DFT results

Calculations on the gas-phase abstraction Si(CH3)3(N(CH3)2) + Br → Si(CH3)3(N(CH2)(CH3)) + HBr with ωB97X-D3(BJ) yield a C-H distance (reacting bond in the first reactant) of 1.10 Å, a C-H Mayer bond order (reacting bond in the first reactant) of 0.96 and a Hirshfeld charge on the C at the reaction site in the first reactant of -0.07 e. With ωB97X-D3(BJ), we obtain for the abstraction SiH(CH3)3(g) + CF3(g) → Si(CH3)3(g) + CHF3(g) a C-H distance (new bond in the second product) of 1.10 Å, a C-H Mayer bond order (new bond in the second product) of 0.99 and a Hirshfeld charge on the C in the second product of 0.21 e. Calculations on the transition state of the gas-phase abstraction Co(Me-amd)2 + H → Co(CH3NC(CH2)NCH3)(Me-amd) + H2 (quintet path; Me-amd: N,N'-dimethylacetamidinate) with ωB97X-D3(BJ) yield a C-H distance (breaking bond) of 1.35 Å, a C-H Mayer bond order (breaking bond) of 0.48, a H-H distance (forming bond) of 0.94 Å and a H-H Mayer bond order (forming bond) of 0.52. Calculations on the transition state of the gas-phase oxidative addition Ru(CH2CHCH2)2 + CH4 → RuH(CH2CHCH2)2(CH3) (singlet path, step 2 of 2) with ωB97X-D3(BJ) yield a C-H distance (bond that the reaction breaks) of 1.62 Å, a C-H Mayer bond order (bond that the reaction breaks) of 0.32, a Ru-C distance (bond that the reaction forms) of 2.13 Å, a Ru-C Mayer bond order (bond that the reaction forms) of 0.73, a Ru-H distance (bond that the reaction forms) of 1.57 Å and a Ru-H Mayer bond order (bond that the reaction forms) of 0.66. With ωB97X-D3(BJ), we obtain for the gas-phase abstraction Ni(EtCp)2 + CH3 → Ni(cyclo[C(CH2CH2)CHCHCHCH])(EtCp) + CH4 a C-H distance (reacting bond in the first reactant) of 1.10 Å, a C-H Mayer bond order (reacting bond in the first reactant) of 0.97, a Hirshfeld charge on the Ni in the first reactant of 0.22 e and a Hirshfeld charge on the C at the reaction site in the first reactant of -0.12 e. Calculations on the transition state of the gas-phase abstraction MoO2(acac)2 + CH3 → MoO2(CH3C(O)CHC(CH2)O)(acac) + CH4 (doublet path; acac: acetylacetonate) with ωB97X-D3(BJ) yield a C-H distance (breaking bond) of 1.29 Å, a C-H Mayer bond order (breaking bond) of 0.56, a C-H distance (forming bond) of 1.41 Å and a C-H Mayer bond order (forming bond) of 0.48. Calculations on the product complex of the gas-phase abstraction Ru(PhEt)(chd) + F → Ru(cyclo[CH2CHCHCHCHCH])(PhEt) + HF (doublet; PhEt: ethylbenzene, chd: 1,3-cyclohexadiene) with ωB97X-D3(BJ) yield a C-H distance (bond that the reaction breaks) of 2.23 Å, a C-H Mayer bond order (bond that the reaction breaks) of 0.05, a F-H distance (bond that the reaction forms) of 0.94 Å and a F-H Mayer bond order (bond that the reaction forms) of 0.89. Calculations on the reactant complex of the gas-phase abstraction Rh(cod)Cp + F → Rh(cyclo[CH2CH2CHCHCH2CHCHCH])Cp + HF (doublet; cod: 1,5-cyclooctadiene) with ωB97X-D3(BJ) yield a C-H distance (bond that the reaction breaks) of 1.10 Å, a C-H Mayer bond order (bond that the reaction breaks) of 0.91, a F-H distance (bond that the reaction forms) of 2.32 Å and a F-H Mayer bond order (bond that the reaction forms) of 0.02. Calculations on the transition state of the gas-phase abstraction Ir(EtCp)(CO)2 + CH3 → Ir(cyclo[C(CH2CH2)CHCHCHCH])(CO)2 + CH4 (on the doublet potential energy surface) with ωB97X-D3(BJ) yield a C-H distance (breaking bond) of 1.33 Å, a C-H Mayer bond order (breaking bond) of 0.52, a C-H distance (forming bond) of 1.36 Å and a C-H Mayer bond order (forming bond) of 0.54. Calculations on the gas-phase abstraction SiH(N(CH3)2)3 + F → SiH(N(CH2)(CH3))(N(CH3)2)2 + HF with ωB97X-D3(BJ) yield a C-H distance (reacting bond in the first reactant) of 1.10 Å, a C-H Mayer bond order (reacting bond in the first reactant) of 0.95 and a Hirshfeld charge on the C at the reaction site in the first reactant of -0.06 e. Calculations on the gas-phase abstraction Ru(dmbd)(CO)3 + F → Ru(CH3C(CH2)C(CH2)CH2)(CO)3 + HF (dmbd: 2,3-dimethylbutadiene) with ωB97X-D3(BJ) yield a C-H distance (reacting bond in the first reactant) of 1.10 Å, a C-H Mayer bond order (reacting bond in the first reactant) of 0.96, a Hirshfeld charge on the Ru in the first reactant of 0.29 e and a Hirshfeld charge on the C at the reaction site in the first reactant of -0.11 e. With ωB97X-D3(BJ), we obtain for the reactant complex of the gas-phase abstraction Ni(Me-amd)2 + CH3 → Ni(CH3NC(CH3)NCH2)(Me-amd) + CH4 (doublet; Me-amd: N,N'-dimethylacetamidinate) a C-H distance (bond that the reaction breaks) of 1.12 Å, a C-H Mayer bond order (bond that the reaction breaks) of 0.87, a C-H distance (bond that the reaction forms) of 2.75 Å and a C-H Mayer bond order (bond that the reaction forms) of 0.00. Calculations on the Al(CH3CH)(C2H5)2 + HF abstraction channel of the gas-phase F + Al(C2H5)3 reaction with ωB97X-D3(BJ) yield a C-H distance (reacting bond in the first reactant) of 1.11 Å, a C-H Mayer bond order (reacting bond in the first reactant) of 0.90, a Hirshfeld charge on the Al in the first reactant of 0.57 e and a Hirshfeld charge on the C at the reaction site in the first reactant of -0.26 e. Calculations on the product complex of the gas-phase abstraction Pt(MeCp)(CH3)3 + O → Pt(MeCp)(CH2)(CH3)2 + OH (S = 1) with ωB97X-D3(BJ) yield a C-H distance (bond that the reaction breaks) of 2.05 Å, a C-H Mayer bond order (bond that the reaction breaks) of 0.14, a O-H distance (bond that the reaction forms) of 0.99 Å and a O-H Mayer bond order (bond that the reaction forms) of 0.90. Calculations on the product complex of the gas-phase abstraction Ni(tmeda)Cl2 + NH2 → Ni(CH3N(CH3)CH2CHN(CH3)CH3)Cl2 + NH3 (doublet; tmeda: tetramethylethylenediamine) with ωB97X-D3(BJ) (remark: spin-contaminated) yield a C-H distance (bond that the reaction breaks) of 3.53 Å, a C-H Mayer bond order (bond that the reaction breaks) of 0.00, a N-H distance (bond that the reaction forms) of 1.01 Å and a N-H Mayer bond order (bond that the reaction forms) of 0.97. With ωB97X-D3(BJ), we obtain for the gas-phase abstraction Cu(P(CH3)3)(acac) + CH3 → Cu(CH3C(O)CHC(CH2)O)(P(CH3)3) + CH4 (acac: acetylacetonate) a C-H distance (reacting bond in the first reactant) of 1.10 Å, a C-H Mayer bond order (reacting bond in the first reactant) of 0.96, a Hirshfeld charge on the Cu in the first reactant of 0.29 e and a Hirshfeld charge on the C at the reaction site in the first reactant of -0.12 e. With ωB97X-D3(BJ), we obtain for the gas-phase abstraction Si(CH3)3(N(CH3)2) + Br → Si(CH2)(CH3)2(N(CH3)2) + HBr a C-H distance (reacting bond in the first reactant) of 1.10 Å, a C-H Mayer bond order (reacting bond in the first reactant) of 0.92 and a Hirshfeld charge on the C at the reaction site in the first reactant of -0.24 e. Calculations on the transition state of the gas-phase abstraction Ta(N(CH3)2)5 + CH3 → Ta(CH3NCH2)(N(CH3)2)4 + CH4 (on the doublet potential energy surface) with ωB97X-D3(BJ) yield a C-H distance (breaking bond) of 1.27 Å, a C-H Mayer bond order (breaking bond) of 0.62, a C-H distance (forming bond) of 1.48 Å and a C-H Mayer bond order (forming bond) of 0.43. Calculations on the transition state of the gas-phase abstraction Nb((CH3)3CN)(N(CH3)2)3 + CH3 → Nb((CH3)3CN)(CH3NCH2)(N(CH3)2)2 + CH4 (doublet path) with ωB97X-D3(BJ) yield a C-H distance (breaking bond) of 1.27 Å, a C-H Mayer bond order (breaking bond) of 0.61, a C-H distance (forming bond) of 1.47 Å and a C-H Mayer bond order (forming bond) of 0.42.